At the r²SCAN+rVV10 level, actinium sesquioxide (P-3m1) shows a density of 9.19 g/cc, an energy above the lowest-energy combination of other phases of -474 meV per atom and an E_coh of 6.88 eV per atom. Measurements on it find a density of 9.19 g/cm³ (hexagonal, 293 K). At the DFT-r2SCAN level, Ir2KGe2 (I4/mmm) shows a density of 9.55 g/cc, an energy above the lowest-energy combination of other phases of 4 meV per atom, an E_coh of 4.93 eV per atom and an electronic DOS g(EF) of 0.40 per eV per atom. At the r²SCAN+rVV10 level, Bi3Ba5 (P6_3/mcm) shows a density of 6.18 g/cc, an energy above the lowest-energy combination of other phases of -42 meV per atom and an E_coh of 3.50 eV per atom. Measurements on it find a density of 6.31 g/cm³ (Mn5Si3 type, X-ray diffraction). According to DFT-r2SCAN, open-framework elemental silicon (Si24) has a density of 2.15 g/cc, an energy above the lowest-energy combination of other phases of 111 meV per atom and an E_coh of 4.56 eV per atom. Experimentally, it has a density of 2.163 g/cm³ (Si24). Experimentally, Si (diamond, Fd-3m) has a cohesive energy of 4.66 eV per atom (0 K). According to r²SCAN+rVV10, Zn2NH3Se2 (Pmn2_1) has a density of 4.16 g/cc, an energy above the lowest-energy combination of other phases of -16 meV per atom and an E_coh of 3.18 eV per atom. At the HSEsol level, Hf5PdMg6Br36 (P321) shows a density of 4.51 g/cc and an energy above the lowest-energy combination of other phases of -11 meV per atom. According to DFT-r2SCAN, ZnThAsN (P4/nmm) has a density of 8.47 g/cc, an energy above the lowest-energy combination of other phases of -157 meV per atom and an E_coh of 5.07 eV per atom. At the DFT-r2SCAN level, ReN (P-6m2) shows a density of 16.71 g/cc, an E_coh of 5.56 eV per atom and an electronic DOS g(EF) of 0.703 per eV per atom. According to r²SCAN+rVV10, Al7Ga2As9 (P3m1) has a density of 4.08 g/cc, an energy above the lowest-energy combination of other phases of 0 meV per atom and an E_coh of 3.89 eV per atom. According to r²SCAN+rVV10, Bi3SbS6 (Pm) has a density of 6.05 g/cc and an E_coh of 3.28 eV per atom. At the DFT-r2SCAN level, ThAl2CaO6 (Pmc2_1) shows a density of 6.64 g/cc, an energy above the lowest-energy combination of other phases of 35 meV per atom and an E_coh of 6.78 eV per atom. According to DFT-r2SCAN, Ir9Rh14Tb8Ba4 (P2/m) has a density of 12.38 g/cc, an energy above the lowest-energy combination of other phases of 36 meV per atom and an electronic DOS g(EF) of 0.64 per eV per atom. At the DFT-r2SCAN level, K2TlIn9Ga6O24 (P-3m1) shows a density of 6.73 g/cc, an energy above the lowest-energy combination of other phases of 44 meV per atom and an E_coh of 4.49 eV per atom. According to DFT-r2SCAN, InSi2N3 (Cmc2_1) has a density of 5.14 g/cc, an energy above the lowest-energy combination of other phases of 339 meV per atom and an E_coh of 5.02 eV per atom. According to DFT-r2SCAN, Ti2HfCr3In2Tl4Se16 (C2) has a density of 6.01 g/cc, an energy above the lowest-energy combination of other phases of 39 meV per atom, an E_coh of 3.74 eV per atom and an electronic DOS g(EF) of 0.27 per eV per atom. According to DFT-r2SCAN, Th2KTe3 (P-3m1) has a density of 6.96 g/cc, an E_coh of 4.63 eV per atom and an electronic DOS g(EF) of 0.458 per eV per atom.